[r2SCAN] BaIr2Ga2B [P4/mmm, #123]: shear elastic modulus = 41.3 GPa, tensile modulus = 108 GPa, Poisson's ratio = 0.31, crystal density = 10.2 g/cc, inverse volume compressibility = 75.1 GPa, universal anisotropic index = 7.1
[r2SCAN] CaAu2ZnAl2 [P-3m1]: shear elastic modulus = 31.3 GPa, tensile modulus = 82.9 GPa, Poisson's ratio = 0.32, crystal density = 7.88 g/cc, inverse volume compressibility = 72.2 GPa, universal anisotropic index = 0.99
[r2SCAN+rVV10] La8AsTe4S3 [R-3m, #166]: shear elastic modulus = 37.2 GPa, tensile modulus = 94.6 GPa, Poisson's ratio = 0.27, crystal density = 6.23 g/cc, inverse volume compressibility = 69.2 GPa, universal anisotropic index = 2.0
[r2SCAN] Sc3Au2Al7 [R-3m, #166]: shear elastic modulus = 65.2 GPa, tensile modulus = 162 GPa, Poisson's ratio = 0.24, crystal density = 5.60 g/cc, inverse volume compressibility = 105 GPa, universal anisotropic index = 0.05